First-principles data

formula	case	functional	remark	result
non-crystalline Si3N4 with areal densities of 4.3 fluorine atoms/nm² and 4.3 NH groups/nm²	etch step (*N)2SiF2 + CHF3(g) → (*N)SiF3 + *N(CHF2) (CHF3 breaking the Si-N back bond; once the site has reacted with 1 HF), attack on the 1.72 Å bond of the Si with pre-reaction bonds to F (1.58, 1.58 Å) and N (1.72, 1.74 Å), in a cell of 1.16 nm²	HSE06-D3(BJ)//r2SCAN+rVV10	r2SCAN+rVV10 missed its lab check on barriers; its edge-sharing tetrahedra may be unusually reactive; one patch of a glass that a learned potential made; one site of one small amorphous model; the surface is metastable, as it has a lower form	energy barrier from the adsorbed reactants to the transition state 3.31 eV; transition-state energy relative to the separated reactants 2.95 eV; reverse activation energy 3.55 eV; overall forward barrier (maximum energy rise between any two states in reaction order) 3.31 eV
Si(100)-(2×1), with one Cl on each dimer atom	etch step (*Si)2(*SiCl)Si• + CH3Cl(g) → (*Si)2(*SiCl)SiCl + CH3(g) (the dangling bond taking Cl from CH3Cl), 1.18 nm² cell	r2SCAN+rVV10	this method missed its lab check on barriers; semilocal DFT tends to lower or remove radicals' barriers	intrinsic activation energy (relative to the adsorbed reactant) 0.21 eV; transition-state energy relative to the separated reactants -0.06 eV; backward barrier from the adsorbed product state 0.61 eV; overall barrier including desorption (largest rise from any state to a later one) 0.21 eV
Ge(100)-(2×1), with one H on each dimer atom	reaction Ge-H* + GeH4 → Ge-GeH3* + H2, 1.28 nm² cell	ωB97M-V//r2SCAN+rVV10	r2SCAN+rVV10 missed its lab check on barriers; other bonds change too	Ea from the adsorbed state 2.31 eV; transition-state energy relative to the separated reactants 2.03 eV
OH-terminated amorphous SiO2 (4.1 OH nm⁻²)	reaction O-H* + Hf(MeCp)2Me2 → O-Hf(MeCp)Me2* + MeCpH (Hf(MeCp)2Me2 = dimethylbis(methylcyclopentadienyl)hafnium), 1.45 nm² supercell	r2SCAN+rVV10	this method missed its lab check on barriers; one patch of a glass that a learned potential made; the saddle may be that of another motion; the slab has a lower form	Ea from the adsorbed state 1.23 eV; transition-state energy relative to the separated reactants 0.18 eV
OH-terminated amorphous HfO2 (6.7 OH nm⁻²)	reaction O-[C6H11]* + MoCl5 → O-MoCl4* + [C6H11]Cl at a full inhibitor layer of 3-hexyne (bound by hexyne + H* → C6H11*; 2.5 per nm²), 1.19 nm² supercell	optB88-vdW//r2SCAN+rVV10	not checked against measurements; an unconfirmed saddle; one patch of a glass that a learned potential made; the adsorbed precursor is ionized, so this holds only at about one per cell	Ea from the adsorbed state 1.31 eV
hydroxylated alpha-Al2O3 (0001) surface with 15.3 bridging OH groups per square nanometre	reaction O-SiMe2(NMe2)* + H2O → O-SiMe2(OH)* + HNMe2 (co-reactant's ligand exchange; following O-H* + SiMe2(NMe2)2 → O-SiMe2(NMe2)* + HNMe2; the grafted Si is bonded to one O of the surface), 1.37 nm² surface cell	RPBE//r2SCAN+rVV10	r2SCAN+rVV10 missed its lab check on barriers	activation barrier from the adsorbed state 1.80 eV; transition-state energy relative to the separated reactants 1.56 eV; backward barrier from the adsorbed products 2.19 eV
hydrogenated amorphous silicon nitride (SiN:H) with 20% H (modelled as Si44N62H26)	reaction Si-N + H2O → Si-OH + H-N of one molecule with one Si-N bond, at one 1.79 Å bond picked for a low transition state and for a low product, with the attacked Si bonded to 1 H and 3 N, and the leaving N to 1 H and 2 Si at angles of 109° and 136° to the bond	r2SCAN on r2SCAN+rVV10 geometries	barely checked against measurements; the glass is a bond-switching model; probably about 0.2 eV too low, to judge by coupled cluster on molecules	activation energy relative to the molecule's lowest-energy state next to the bond 0.64 eV
otherwise H-covered Si(001)-2×1, with one C atom just under the site	reaction Ge2H6(g) → GeH3* + GeH3* (dissociative adsorption) at the two atoms of one dimer (bare Si and bare Si), 2.36 nm² cell	HSE06-D3(BJ)//r2SCAN+rVV10	r2SCAN+rVV10 missed its lab check on barriers; a lower path may exist	activation barrier from the adsorbed state 0.67 eV; transition-state energy relative to the separated reactants -0.06 eV; reverse activation energy 2.87 eV; max(Ej − Ei) over all states i and later states j of the reaction path 0.67 eV
bare Mo(110) surface	reaction Si(OH)(OtBu)3 → C12H27O4Si* + H* (by O-H scission; Si(OH)(OtBu)3 = tris(tert-butoxy)(hydroxy)silane), 1.12 nm² supercell	optB88-vdW//r2SCAN+rVV10	r2SCAN+rVV10 missed its lab check on barriers; crowded by its periodic images; the adsorbed molecule has a nearly broken bond	Ea from the adsorbed state 0.18 eV
amorphous AlOF	ligand transfer F* + AlCl(CH3)2 → Cl* + AlF(CH3)2, which hands Cl to a top Al atom (originally bonded to 4 F and 2 O), 1.39 nm² cell	ωB97M-V//r2SCAN+rVV10	r2SCAN+rVV10 missed its lab check on barriers; a higher saddle may lie on the way; a lower path may exist; one site of one small amorphous model; the barrier may be largely the molecule's release from another site; the starting site has a lower form	intrinsic activation energy (relative to the adsorbed reactant) 1.68 eV; transition-state energy relative to the separated reactants 0.00 eV; backward barrier from the adsorbed product state 1.96 eV; overall barrier including desorption (largest rise from any state to a later one) 2.17 eV
bare Pt(111) surface	reaction SiMe2(NMe2)2 → SiMe2(NMe2)* + NMe2* (SiMe2(NMe2)2 = bis(dimethylamino)dimethylsilane), 1.07 nm² supercell	optB88-vdW//r2SCAN+rVV10	r2SCAN+rVV10 missed its lab check on barriers; its electronic state is in doubt	Ea from the adsorbed state 1.02 eV; transition-state energy relative to the separated reactants -0.65 eV
clean (110) facet of rutile-structured TiO2	etch step CF4(g) → CF3 (on 1 O and 1 Ti) + F (on 1 Ti) (CF4 breaking its C-F bond), 1.15 nm² surface cell	r2SCAN+rVV10	not checked against measurements; sensitive to the slab's thickness	intrinsic activation energy (relative to the adsorbed reactant) 2.38 eV; transition-state energy relative to the separated reactants 1.95 eV; reverse activation energy 3.75 eV; largest cumulative energy rise between any state and a later one on the reaction pathway 2.38 eV
Cu native-oxide surrogate, Cu2O(100) with 5.6 bridging OH per square nanometer	reaction C5H7O2* + H2 → Hacac + H* at a full inhibitor layer of acetylacetone (enol) (bound by Hacac + OH* → C5H7O2* + H2O; 2.8 per nm²), 1.43 nm² supercell	HSE06-D3(BJ)//r2SCAN+rVV10	r2SCAN+rVV10 missed its lab check on layers' densities and losses; a higher saddle may lie on the way	Ea from the adsorbed state 1.00 eV; transition-state energy relative to the separated reactants 0.95 eV
bare Ru(0001) surface	reaction BuPO3H2 → C4H10O3P* + H* (by C-H scission; BuPO3H2 = butylphosphonic acid), 1.01 nm² supercell	optB88-vdW//r2SCAN+rVV10	r2SCAN+rVV10 missed its lab check on barriers; crowded by its periodic images	Ea from the adsorbed state 0.84 eV; transition-state energy relative to the separated reactants -0.73 eV
(001)-(2×1) surface of Si, clean away from the reaction site	reaction Br* + H* → HBr(g) (recombinative desorption) at facing atoms of two dimer rows (Ge-Br and Ge-H), 2.36 nm² surface cell	RPBE//r2SCAN+rVV10	r2SCAN+rVV10 missed its lab check on barriers; a bare dimer is flat rather than buckled in some state; a state with two lone dangling bonds may have a lower, spin-polarized form; no saddle was found	energy barrier 1.11 eV
Co(0001), with a full layer of H in fcc hollows	reaction SiMe3(NMe2) → SiMe3* + NMe2* (with further changes of bonds; SiMe3(NMe2) = (dimethylamino)trimethylsilane), 0.84 nm² cell	optB88-vdW//r2SCAN+rVV10	r2SCAN+rVV10 missed its lab check on barriers	Ea from the adsorbed state 2.56 eV; transition-state energy relative to the separated reactants 1.79 eV
pristine TiN(100)	reaction [C4H7O]* + Ru(chd)(CO)3 → [C4H7O]Ru(chd)(CO)2* + CO (Ru(chd)(CO)3 = tricarbonyl(1,3-cyclohexadiene)ruthenium) at a full inhibitor layer of butanal (bound by butanal → C4H7O* + ½ H2; 5.6 per nm²), 1.78 nm² supercell	rev-vdW-DF2//r2SCAN+rVV10	not checked against measurements; from a constrained structure, not a true saddle; its electronic state is in doubt	Ea from the adsorbed state 5.08 eV